First-principles data

compound; symmetry; method; result
AcUS4; C2/c; r²SCAN+rVV10; sizes of spin moments (with spin-orbit coupling, U) 1.07 μB
Pu4Cl5F4; I4/m; r²SCAN+U; "sizes of spin moments (with spin-orbit coupling, Pu) 4.84 μB; net spin moment (with spin-orbit coupling) 22.45 μB per formula unit"
NpCr2Ge2; Immm; DFT-r2SCAN; "sizes of spin moments (with spin-orbit coupling, Np) 3.52 μB; sizes of spin moments (with spin-orbit coupling, Cr) 3.11 μB"
Tl3NpCl6; P21/c; r²SCAN+U; "sizes of spin moments (with spin-orbit coupling, Np) 3.57 μB; net spin moment (with spin-orbit coupling) 3.88 μB per formula unit"
K3NpSe4; P2/c; r²SCAN+rVV10; "sizes of spin moments (with spin-orbit coupling, Np) 2.44 μB; sizes of spin moments (with spin-orbit coupling, Se) 0.13 μB"
Ba2AmTaO6; R-3; DFT-r2SCAN; "sizes of spin moments (with spin-orbit coupling, Am) 5.16 μB; net spin moment (with spin-orbit coupling) 5.82 μB per formula unit"
NaPb2MnCl8; P2/m; r²SCAN+U+rVV10; "sizes of spin moments (with spin-orbit coupling, Mn) 4.19 μB; net spin moment (with spin-orbit coupling) 4.00 μB per formula unit"
TaWSe4; P-6m2; r²SCAN+rVV10; "sizes of spin moments (with spin-orbit coupling, Ta) 0.30 μB; net spin moment (with spin-orbit coupling) 0.61 μB per formula unit"
Fe2Pt8Al; C2/m; DFT-r2SCAN; "sizes of spin moments (with spin-orbit coupling, Fe) 3.41 μB; net spin moment (with spin-orbit coupling) 8.23 μB per formula unit"
KNa2PuO5; Immm; DFT-r2SCAN; sizes of spin moments (with spin-orbit coupling, Pu) 1.00 μB
Mn3Sb(PO4)6; R3; r²SCAN+U; "sizes of spin moments (with spin-orbit coupling, Mn) 2.57 μB; net spin moment (with spin-orbit coupling) 2.00 μB per formula unit"
Ti3Co4Sn; P4/mmm; DFT-r2SCAN; "sizes of spin moments (with spin-orbit coupling, Co) 1.34 μB; net spin moment (with spin-orbit coupling) 3.96 μB per formula unit"
Na2CrHf2S6; C2/m; DFT-r2SCAN; sizes of spin moments (with spin-orbit coupling, Cr) 3.35 μB
NiPt4Cu; P4/mmm; DFT-r2SCAN; "sizes of spin moments (with spin-orbit coupling, Ni) 1.05 μB; net spin moment (with spin-orbit coupling) 1.79 μB per formula unit"
SrPuV2O8; I-4m2; DFT-r2SCAN; "sizes of spin moments (with spin-orbit coupling, Pu) 3.43 μB; net spin moment (with spin-orbit coupling) 3.84 μB per formula unit"
Mg14FeSn; Amm2; DFT-r2SCAN; sizes of spin moments (with spin-orbit coupling, Fe) 3.08 μB
Zr2MnIr3; R-3m; DFT-r2SCAN; sizes of spin moments (with spin-orbit coupling, Mn) 3.20 μB
Tl4PaS4; C2/m; r²SCAN+rVV10; sizes of spin moments (with spin-orbit coupling, Pa) 0.78 μB
V4WS8; P63/mmc; DFT-r2SCAN; "sizes of spin moments (with spin-orbit coupling, W) 0.95 μB; net spin moment (with spin-orbit coupling) 1.97 μB per formula unit"
K2CeSbSe4; P2/m; r²SCAN+rVV10; sizes of spin moments (with spin-orbit coupling, Ce) 0.98 μB
VWPd4; P4/mmm; DFT-r2SCAN; sizes of spin moments (with spin-orbit coupling, V) 1.62 μB
Pa2SbN2; I4/mmm; DFT-r2SCAN; "sizes of spin moments (with spin-orbit coupling, Pa) 0.26 μB; net spin moment (with spin-orbit coupling) 0.91 μB per formula unit"
TlMnAsI6; P312; r²SCAN+U+rVV10; sizes of spin moments (with spin-orbit coupling, Mn) 4.60 μB
Bi6TcO12; P-1; DFT-r2SCAN; sizes of spin moments (with spin-orbit coupling, Tc) 0.48 μB
Sc3Co2IrSn3; P-62m; DFT-r2SCAN; sizes of spin moments (with spin-orbit coupling, Co) 1.39 μB
PaHSeCl; R3m; r²SCAN+rVV10; "sizes of spin moments (with spin-orbit coupling, Pa) 0.68 μB; net spin moment (with spin-orbit coupling) 0.94 μB per formula unit"
UNCl; C2/m; r²SCAN+rVV10; "sizes of spin moments (with spin-orbit coupling, U) 1.45 μB; net spin moment (with spin-orbit coupling) 1.87 μB per formula unit"
CsCuAmSe3; Cmcm; r²SCAN+rVV10; "sizes of spin moments (with spin-orbit coupling, Cu) 0.21 μB; sizes of spin moments (with spin-orbit coupling, Am) 5.51 μB; sizes of spin moments (with spin-orbit coupling, Se) 0.16 μB"
Chevrel-phase PuMo6Se8; -; DFT-r2SCAN; sizes of spin moments (with spin-orbit coupling, Pu) 4.73 μB
MnHf3Se6; R-3; DFT-r2SCAN; sizes of spin moments (with spin-orbit coupling, Mn) 4.13 μB
CuPdPt2O6; Cmmm; r²SCAN+U; sizes of spin moments (with spin-orbit coupling, Cu) 0.69 μB
Na2CoU2(C2O4)6·4H2O; P-1; r²SCAN+U; "sizes of spin moments (with spin-orbit coupling, Co) 2.65 μB; sizes of spin moments (with spin-orbit coupling, U) 1.65 μB; net spin moment (with spin-orbit coupling) 6.81 μB per formula unit"